Computed values

| crystal | symmetry | method | transverse speed of sound in a polycrystal [km/s] | elastic Debye temperature [K] |
|---|---|---|---|---|
| Sr3CaIr2Rh6 | R3m | PET-OMAD-S (machine-learned potential) | 2.207 | 280.6 |